Computed values

## FePt3Ga (space group C2/c, #15), (001)-oriented surface, 8.7 Å thick
PBEsol results
surface energy: 1.7 J m⁻²